| formula | space group | system | method | remark | result |
|---|---|---|---|---|---|
| bct indium | - | - | HSE06 | not checked against measurements | ballistic conductance per unit area across the (001) plane 1.08 ×10¹⁵ S/m²; ballistic conductance per unit area across the (100) plane 0.977 ×10¹⁵ S/m²; ballistic conductance per unit area across the (110) plane 1.04 ×10¹⁵ S/m²; ballistic conductance per unit area across the (101) plane 1.02 ×10¹⁵ S/m²; ballistic conductance per unit area across the (111) plane 1.03 ×10¹⁵ S/m²; ballistic conductance per area, mean over all planes 1.02 ×10¹⁵ S/m² |
| Ni5Al3 | Cmmm, No. 65 | structure optimized with r2SCAN, axes chosen so that b > a > c | PBEsol | - | ballistic conductance per unit area across the (001) plane 0.664 ×10¹⁵ S/m²; ballistic conductance per unit area across the (100) plane 0.652 ×10¹⁵ S/m²; ballistic conductance per unit area across the (010) plane 0.472 ×10¹⁵ S/m²; ballistic conductance per unit area across the (110) plane 0.584 ×10¹⁵ S/m²; ballistic conductance per unit area across the (101) plane 0.649 ×10¹⁵ S/m²; ballistic conductance per unit area across the (011) plane 0.636 ×10¹⁵ S/m² |
| SrNi2P4 | Fddd, No. 70 | relaxed using the r2SCAN functional, a the shortest axis and c the longest | PBEsol | - | ballistic conductance per unit area across the (111) plane 0.315 ×10¹⁵ S/m² |
| LaPtAl | Pnma, No. 62 | r2SCAN cell and atomic positions, with c > a > b | r2SCAN+SOC | - | ballistic conductance per unit area across the (111) plane 0.230 ×10¹⁵ S/m² |
| Pd3B | Pnma, No. 62 | structure optimized with r2SCAN, axes chosen so that b > a > c | r2SCAN | - | ballistic conductance per unit area across the (111) plane 0.572 ×10¹⁵ S/m² |
| Lu3Ir3Ga8 | Immm, No. 71 | relaxed using the r2SCAN functional, a the shortest axis and c the longest | PBEsol | - | ballistic conductance per unit area across the (111) plane 0.413 ×10¹⁵ S/m² |
| La7Ni16 | I-42m, No. 121 | DFT-r2SCAN optimised crystal structure | LAK | - | ballistic conductance per unit area across the (001) plane 0.231 ×10¹⁵ S/m²; ballistic conductance per unit area across the (100) plane 0.217 ×10¹⁵ S/m²; ballistic conductance per unit area across the (110) plane 0.224 ×10¹⁵ S/m²; ballistic conductance per unit area across the (101) plane 0.226 ×10¹⁵ S/m²; ballistic conductance per unit area across the (111) plane 0.227 ×10¹⁵ S/m² |
| Ba5Ga5Pb | P-6m2, No. 187 | DFT-r2SCAN optimised crystal structure | r2SCAN+SOC | - | ballistic conductance per unit area across the (0001) plane 0.158 ×10¹⁵ S/m²; ballistic conductance per unit area across the (10-10) plane 0.190 ×10¹⁵ S/m²; ballistic conductance per unit area across the (11-20) plane 0.201 ×10¹⁵ S/m²; ballistic conductance per unit area across the (10-11) plane 0.200 ×10¹⁵ S/m² |
| MgAu2Ga | P63/mmc, No. 194 | - | LAK | not checked against measurements | ballistic conductance per unit area across the (0001) plane 0.359 ×10¹⁵ S/m²; ballistic conductance per unit area across the (10-10) plane 0.607 ×10¹⁵ S/m²; ballistic conductance per unit area across the (11-20) plane 0.578 ×10¹⁵ S/m²; ballistic conductance per unit area across the (10-11) plane 0.581 ×10¹⁵ S/m²; ballistic conductance per area, mean over all planes 0.530 ×10¹⁵ S/m² |
| La2Pd2In | P4/mbm, No. 127 | DFT-r2SCAN optimised crystal structure | LAK | - | ballistic conductance per unit area across the (001) plane 0.364 ×10¹⁵ S/m²; ballistic conductance per unit area across the (100) plane 0.385 ×10¹⁵ S/m²; ballistic conductance per unit area across the (110) plane 0.384 ×10¹⁵ S/m²; ballistic conductance per unit area across the (101) plane 0.386 ×10¹⁵ S/m²; ballistic conductance per unit area across the (111) plane 0.396 ×10¹⁵ S/m² |
| La3Ni2B2N3 | I4/mmm | r2SCAN structure | LAK | - | ballistic conductance per unit area across the (001) plane 0.286 ×10¹⁵ S/m²; ballistic conductance per unit area across the (100) plane 0.595 ×10¹⁵ S/m²; ballistic conductance per unit area across the (110) plane 0.581 ×10¹⁵ S/m²; ballistic conductance per unit area across the (101) plane 0.587 ×10¹⁵ S/m²; ballistic conductance per unit area across the (111) plane 0.577 ×10¹⁵ S/m² |
| zirconium digermanide | Cmcm, No. 63 | structure optimized with r2SCAN, axes chosen so that b > a > c | HSE06 | - | ballistic conductance per unit area across the (111) plane 0.333 ×10¹⁵ S/m² |
| NaCl-type lutetium monosulfide | - | DFT-r2SCAN optimised crystal structure | LAK | - | ballistic conductance per unit area across the (001) plane 0.744 ×10¹⁵ S/m²; ballistic conductance per unit area across the (110) plane 0.813 ×10¹⁵ S/m²; ballistic conductance per unit area across the (111) plane 0.839 ×10¹⁵ S/m² |
| NaHg2 | P6/mmm | r2SCAN structure | PBEsol | the lattice has imaginary phonons at 295 K in one or more functionals | ballistic conductance per unit area across the (0001) plane 0.685 ×10¹⁵ S/m²; ballistic conductance per unit area across the (10-10) plane 0.519 ×10¹⁵ S/m²; ballistic conductance per unit area across the (11-20) plane 0.517 ×10¹⁵ S/m²; ballistic conductance per unit area across the (10-11) plane 0.608 ×10¹⁵ S/m² |
| CaPt5 | P6/mmm, No. 191 | - | RPBE | not checked against measurements | ballistic conductance per unit area across the (0001) plane 0.710 ×10¹⁵ S/m²; ballistic conductance per unit area across the (10-10) plane 0.507 ×10¹⁵ S/m²; ballistic conductance per unit area across the (11-20) plane 0.518 ×10¹⁵ S/m²; ballistic conductance per unit area across the (10-11) plane 0.696 ×10¹⁵ S/m²; ballistic conductance per area, mean over all planes 0.632 ×10¹⁵ S/m² |
| B19 MoRh | Pmma, No. 51 | - | HSE06 | not checked against measurements; the lattice has imaginary phonons at 295 K in one or more functionals | ballistic conductance per unit area across the (111) plane 1.26 ×10¹⁵ S/m²; ballistic conductance per area, mean over all planes 1.18 ×10¹⁵ S/m² |
| LaRhAs | I41md, No. 109 | DFT-r2SCAN optimised crystal structure | LAK | - | ballistic conductance per unit area across the (001) plane 0.246 ×10¹⁵ S/m²; ballistic conductance per unit area across the (100) plane 0.330 ×10¹⁵ S/m²; ballistic conductance per unit area across the (110) plane 0.394 ×10¹⁵ S/m²; ballistic conductance per unit area across the (101) plane 0.336 ×10¹⁵ S/m²; ballistic conductance per unit area across the (111) plane 0.393 ×10¹⁵ S/m² |
| Pt2ZrIn | Fm-3m, No. 225 | DFT-r2SCAN optimised crystal structure | HSE06 | the lattice has imaginary phonons at 295 K in one or more functionals | ballistic conductance per unit area across the (001) plane 0.658 ×10¹⁵ S/m²; ballistic conductance per unit area across the (110) plane 0.721 ×10¹⁵ S/m²; ballistic conductance per unit area across the (111) plane 0.775 ×10¹⁵ S/m² |
| CsCl-type LiPb | - | DFT-r2SCAN optimised crystal structure | PBEsol | the lattice has imaginary phonons at 295 K in one or more functionals | ballistic conductance per unit area across the (001) plane 0.776 ×10¹⁵ S/m²; ballistic conductance per unit area across the (110) plane 0.893 ×10¹⁵ S/m²; ballistic conductance per unit area across the (111) plane 0.978 ×10¹⁵ S/m² |
| Al3Ir | P63/mmc, No. 194 | DFT-r2SCAN optimised crystal structure | LAK | - | ballistic conductance per unit area across the (0001) plane 0.338 ×10¹⁵ S/m²; ballistic conductance per unit area across the (10-10) plane 0.235 ×10¹⁵ S/m²; ballistic conductance per unit area across the (11-20) plane 0.237 ×10¹⁵ S/m²; ballistic conductance per unit area across the (10-11) plane 0.257 ×10¹⁵ S/m² |
| L12 TiRh3 | - | - | HSE06 | not checked against measurements | ballistic conductance per unit area across the (001) plane 0.935 ×10¹⁵ S/m²; ballistic conductance per unit area across the (110) plane 0.943 ×10¹⁵ S/m²; ballistic conductance per unit area across the (111) plane 0.980 ×10¹⁵ S/m²; ballistic conductance per area, mean over all planes 0.956 ×10¹⁵ S/m² |
| Zr2Sb | I4/mmm, No. 139 | DFT-r2SCAN optimised crystal structure | HSE06 | - | ballistic conductance per unit area across the (001) plane 0.247 ×10¹⁵ S/m²; ballistic conductance per unit area across the (100) plane 0.496 ×10¹⁵ S/m²; ballistic conductance per unit area across the (110) plane 0.440 ×10¹⁵ S/m²; ballistic conductance per unit area across the (101) plane 0.487 ×10¹⁵ S/m²; ballistic conductance per unit area across the (111) plane 0.437 ×10¹⁵ S/m² |
| Sn4As3 | R-3m | r2SCAN structure | LAK | without dispersion, so weakly bound layers or chains may lie too far apart | ballistic conductance per unit area across the (0001) plane 0.279 ×10¹⁵ S/m²; ballistic conductance per unit area across the (10-10) plane 0.405 ×10¹⁵ S/m²; ballistic conductance per unit area across the (11-20) plane 0.415 ×10¹⁵ S/m²; ballistic conductance per unit area across the (10-11) plane 0.401 ×10¹⁵ S/m² |
| delta-Ni5Ga3 | - | structure optimized with r2SCAN, axes chosen so that b > a > c | r2SCAN+SOC | - | ballistic conductance per unit area across the (111) plane 0.580 ×10¹⁵ S/m² |